Computed values

## individual P atom on the (100) surface of Pt
transition-state theory on PBEsol with r²SCAN+rVV10's prefactor results
remark: the same calculation in r2SCAN+rVV10 missed its lab check on barriers
hop frequency per pathway in the easiest direction at 25 °C: 5.5e-12 s⁻¹
hop frequency per pathway in the easiest direction at 100 °C: 3.6e-07 s⁻¹
hop frequency per pathway in the easiest direction at 250 °C: 0.11 s⁻¹
hop frequency per pathway in the easiest direction at 400 °C: 130 s⁻¹

## Cl interstitial in amorphous In2O3, per-site values, averaged
HSE06 (relaxed in HSE06) + transition-state theory with r²SCAN prefactors results
remark: a learned potential made the glass; not checked against measurements; a lower hop is often missed; one hop doesn't show how mobile it is
log10 of the lowest-barrier hop rate per second, charge -1, Cl moving to another site, at 100 °C: -10.5
log10 of the lowest-barrier hop rate per second, charge -1, Cl moving to another site, at 250 °C: -3.7
log10 of the lowest-barrier hop rate per second, charge -1, Cl moving to another site, at 400 °C: 0.0

## reaction of adsorbed Co(tmeda)Cl2 with adsorbed Al to give adsorbed Co(tmeda)Cl and adsorbed AlCl on Co(0001), tmeda: tetramethylethylenediamine
harmonic transition-state theory on RPBE//rev-vdW-DF2 results
remark: a pose with a barely broken bond is lower; only an estimate, as no saddle converged
log₁₀(k_−1/s⁻¹), reverse step, per site with θ = 1 for each reacting adsorbate, T = 300 °C: 3.9

## gas-phase redistribution reaction SiH2Br2 + SiH4 → 2 SiH3Br
ωB97X-D3(BJ) results
reacting Si-Br bond length in reactant 1: 2.20 Å
Mayer bond order of the reacting Si-Br bond in the first reactant: 1.18
Hirshfeld stockholder charge of the first reactant's silicon atom: 0.30 e
Si–H interatomic distance for the bond undergoing reaction in the second reactant: 1.48 Å
Mayer bond order (MBO) of the reactive Si–H bond in the second reactant: 0.96
Hirshfeld charge on Si in the second reactant: 0.29 e

## OH on Se's site in free-standing monolayer SnSe (puckered)
dielectric-dependent range-separated hybrid r²SCAN results
remark: such values missed their lab check
trap level E_t − E_v (−/+): 1.36 eV
trap depth E_c − E_t (−/+): 0.83 eV
vacuum-aligned ε(+1/-1): -3.72 eV

## Ge(110) whose top-layer Ge atoms each carry one H, etch step Br2(g) → Br (held as an anion, near the surface but with no covalent bond to it) + Br (on the site's own Ge and its neighbour Ge), with the surface's Ge-Ge parted (the first reaction of Br2 near the Ge-Ge back bond of (*Ge)(*GeH)2GeBr), 1.36 nm² surface cell
r²SCAN+rVV10 results
remark: not checked against measurements
pre-reaction adsorption energy, negative for a bound state: -0.39 eV
reaction energy relative to the separated reactants: 0.17 eV

## GeAsSe (Pnna), interstitial Cl atom
r²SCAN+rVV10 results
remark: this charge state isn't settled
Bader charge on Cl for defect charge state q = 0: -0.53 e
Bader charge on Cl for defect charge state q = -3: -0.70 e

## amorphous In-Ga oxide (In:Ga = 2:1), O atom (bonded to 3 In and 1 Ga; 3.16 Å from the defect) at an O vacancy (charge +2; the missing O was bonded to 2 In and 2 Ga; nearest metals In at 1.8 Å, Ga at 2.1 Å, In at 2.2 Å, Ga at 2.6 Å and Ga at 3.4 Å)
LAK on r²SCAN geometries results
remark: such values missed their lab check; a learned potential made the glass; includes a lasting rearrangement of the glass; the sign means little, as η is near 1
¹⁷O C_Q: 2.52 MHz

## gaseous MnCp(CO)(NH3), name: ammine(carbonyl)(cyclopentadienyl)manganese
B2GP-PLYP-D3(BJ)//ωB97X-D3(BJ) results
remark: not checked against measurements; a ground state's spin is unsure; spin-contaminated
vertical IE: 5.58 eV
adiabatic IP: 4.94 eV
adiabatic electron affinity for forming the anion as weakly bound fragments: 0.26 eV

## Co-for-Al substitution at the coincidence-site-lattice interface of θ-CuAl2(001) (Al-terminated) and α-quartz SiO2(0001) (O-terminated), areal solute density 1/1.08 nm⁻², commensurate 3:5 surface cells, θ = 15°, ε(SiO2) = 3.5%, -0.4%
r2SCAN results
remark: not checked against measurements; an idealized interface, with no sites tried inside the SiO2; the partner has distorted; may depend strongly on the coverage; the solute relaxes over 1 Å off that site
lowest segregation energy, referenced to a substitutional site in bulk CuAl2 (negative values favour segregation): -1.04 eV

## monoclinic zirconium oxide, Ga–Cl complex (Ga_Zr–Cl_O), charge -1, spin 1/2, on the O site with 3 Zr at a mean 2.09 Å, about C1 symmetry, nucleus: Zr with 7 O at 2.05 to 2.30 Å, 5.64 Å from the atom with the most spin
r²SCAN on HSE06 geometries results
remark: this charge is never the stable one
Voronoi atomic spin population ρ: 0.009 electrons

## amorphous SiOₓ with x = 1.5 (modelled as Si44O66), one Ar atom, at one cell's lowest site, centred 3.26 Å from the nearest atom of the undisturbed glass, closest contact Ar to O 3.27 Å
rev-vdW-DF2 on r²SCAN+rVV10 geometries results
remark: not checked against measurements; the glass is a bond-switching model
insertion energy (from the gas phase, negative when bound): -0.20 eV

## single oxygen vacancy near the interface between (100)-oriented orthorhombic Hf0.5Zr0.5O2 and the amorphous Al2O3 beneath it, distance from interface 2 into o-Hf0.5Zr0.5O2: 5.8 Å, site bonded to 2 hafnium and 1 zirconium atoms
HSE06 results
remark: one site in one model; this method missed its lab check
defect charge transition energy (+2/+1) above the valence band edge of orthorhombic Hf0.5Zr0.5O2: 3.73 eV
depth of the (+2/+1) trap level below the conduction band edge of orthorhombic Hf0.5Zr0.5O2: 1.84 eV
E(+2/+1) − E_V, with E_V of amorphous Al2O3: 3.14 eV
E_CBM(a-Al2O3) − ε(+2/+1): 2.30 eV
defect charge transition energy (+1/0) above the valence band edge of orthorhombic Hf0.5Zr0.5O2: 4.12 eV
depth of the (+1/0) trap level below the conduction band edge of orthorhombic Hf0.5Zr0.5O2: 1.44 eV

## Al–N bond cleavage in Al(OH)2(H2O)-NHAl(OH)2(H2O) (a cluster model of AlN) by NH3 in aqueous solution, extra explicit waters: 3, etchant: 1 M, path: new group binds to the metal first
ωB97M-V/C-PCM//B3LYP-D4 results
remark: this method missed its lab check; includes the metal's uptake of water; the metal may hold too few waters; forms with a further bridge, which can be much lower, were left out
ΔG of the intermediate vs. separated reactants (bond intact, new ligand other than H2O on the metal, 25 °C): -21.2 kJ mol⁻¹
ΔG_TS2 relative to the free reactants (Al-N breaking, T = 25 °C): 26.2 kJ mol⁻¹
Gibbs free energy change from the separated reactants to the product complex at 25 °C: -64.8 kJ mol⁻¹

## amorphous InGaZnO_x (In/Ga/Zn molar ratio 2/1/1), O atom (bonded to 1 In, 1 Ga and 2 Zn; 2.74 Å from the defect) at an O vacancy with one H 2.2 Å away (charge -1; as H on metal; the missing O was bonded to 1 In and 2 Ga; the metals nearest to the vacant site are Ga at 1.0 Å, Ga at 1.8 Å, In at 2.7 Å, In at 3.0 Å and Zn at 3.4 Å)
r2SCAN results
remark: not checked against measurements; a learned potential made the glass; metals trap two of the electrons, and in HSE06 such forms are almost never as stable as charge +1; without the cell's charged background, about 0.2 eV higher per unit of positive charge; with the core hole its sign may differ
initial-state O 1s core-level binding energy shift relative to the O average in the defect-free film: 0.27 eV
initial-state O 1s core-level shift (CLS) from the same atom's binding energy in the pristine structure: 0.09 eV

## amorphous ternary oxide containing indium and gallium in a mole ratio of 1 to 1, H atom (of a hydroxyl; nearest O at 0.975 and 1.79 Å; its O has Ga at 1.95 Å (which has 5 O), In at 2.16 Å (5 O)) at interstitial H (charge +1; as a hydroxyl; nearest metals Ga at 2.4 Å, Ga at 2.4 Å, In at 2.8 Å, In at 2.9 Å and Ga at 3.0 Å)
r2SCAN results
remark: such values missed their lab check, which had only other elements; a learned potential made the glass; includes a lasting rearrangement of the glass
nuclear quadrupole coupling constant C_Q of ²H: 0.262 MHz
asymmetry parameter η of the electric field gradient tensor: 0.03